Calculated properties

## BaSrNiF₆ (space group #156)
r²SCAN results
remark: doubtful: the cell and its end members may not have kept one structure
energy of mixing ΔE_mix (reference states: Ba₂NiF₆ and Sr₂NiF₆, both in space group P3̄m1): 14.84 meV per atom